First-principles data

[DFT (PBEsol)] Ta3HfN4 (space group R-3m, rhombohedral), 2 GPa: DOS within ~0.2 eV of EF = 0.395 states/eV per atom
[SCAN] TiTaSi2 (space group P21/m, monoclinic), keeping the HfTiSi2 lattice: DOS within ~0.2 eV of EF = 0.546 states/eV per atom
[PBE+D3(BJ)] Li2Ag3In3 (space group Cm) (remark: doubtful: the k-mesh, or the interpolation on it, may be too coarse): DOS within ~0.2 eV of EF = 0.278 states/eV per atom
[WC] Al4Ni2NbTa (space group Cm, monoclinic), 5 GPa: DOS within ~0.2 eV of EF = 0.749 states/eV per atom
[RPBE] VCuRbN2 (space group P-4m2, tetragonal): DOS within ~0.2 eV of EF = 0.336 states/eV per atom, spin polarisation in the vicinity of the Fermi level = 84.45 %, maximum spin magnetic moment on a single atom = 0.808 μB
[DFT (PBEsol)] TiZrHfN3 (space group P3m1, trigonal), +2% strain along the [0001] axis, no transverse cell relaxation: DOS within ~0.2 eV of EF = 0.348 states/eV per atom, strain energy Es = 5.746 meV atom⁻¹, uniaxial stress (+ tensile, − compressive) = 8.649 GPa
[DFT (PBE)] RuAlLa (space group Imma, orthorhombic): DOS within ~0.2 eV of EF = 0.675 states/eV per atom
[DFT (r2SCAN)] TiNbPb2O6 (space group P4/mmm, tetragonal), +3% [110] uniaxial strain: DOS within ~0.2 eV of EF = 0.239 states/eV per atom, spin polarisation in the vicinity of the Fermi level = 25.51 %, maximum spin magnetic moment on a single atom = 0.396 μB
[DFT (PBE)] PdBaO2 (space group P4/mmm, tetragonal) (remark: doubtful): DOS within ~0.2 eV of EF = 0.484 states/eV per atom
[DFT (PBEsol)] Ni3Fe (space group R-3m), +0.5% biaxial strain in the (11-20) plane: DOS within ~0.2 eV of EF = 1.211 states/eV per atom, mean Fermi speed = 2.688 10⁵ m/s, spin polarisation in the vicinity of the Fermi level = -65.67 %, maximum spin magnetic moment on a single atom = 2.446 μB, strain energy Es = 0.600 meV atom⁻¹, mean biaxial stress (tension positive) = 2.046 GPa [observed: unstrained Fe0.25Ni0.75 (Pm-3m): ordered moment 3.1 μB (single crystal, for Fe, 300 K, atomically ordered, neutron scattering)]
[DFT (r2SCAN)] delta-titanium hydride (space group Fm-3m, cubic) (remark: doubtful: the average over energy may be far from the value at the Fermi level itself, and can even change the other way): DOS within ~0.2 eV of EF = 0.550 states/eV per atom
[DFT (PBEsol)] Ga2AsSb (space group Cm, monoclinic), keeping the Al2AsSb lattice: DOS within ~0.2 eV of EF = 0.354 states/eV per atom
[DFT (PBE)] Sn2NiCu3Ag2 (space group Pm, monoclinic), -1.5% (100) biaxial strain: DOS within ~0.2 eV of EF = 0.365 states/eV per atom, mean biaxial stress (tension positive) = -1.542 GPa
[DFT (r2SCAN)] B2 PdCu (space group Pm-3m), at 12 GPa (remark: doubtful): DOS within ~0.2 eV of EF = 0.558 states/eV per atom
[GFN1-xTB (tight binding)] SnSi3Ge4 (space group P3m1, trigonal), +1% (11-20) biaxial strain: DOS within ~0.2 eV of EF = 0.058 states/eV per atom, strain energy Es = 1.853 meV atom⁻¹, mean biaxial stress (tension positive) = 1.219 GPa
[DFT (PBEsol)] Cu3Co5 (space group Fmm2, orthorhombic), -0.5% (010) biaxial strain: DOS within ~0.2 eV of EF = 0.970 states/eV per atom, spin polarisation in the vicinity of the Fermi level = -67.21 %, maximum spin magnetic moment on a single atom = 1.594 μB, strain energy Es = 0.799 meV atom⁻¹, mean biaxial stress (tension positive) = -2.112 GPa